Simulation summary

When CF adsorbed on the clean Ir(111) surface (associative (non-dissociative) adsorption at 0.98 nm⁻²) is calculated with r²SCAN+rVV10, the shortest bond from adsorbate C to surface Ir is 2.00 Å and the largest change in C-F bond length on adsorption is 0.045 Å.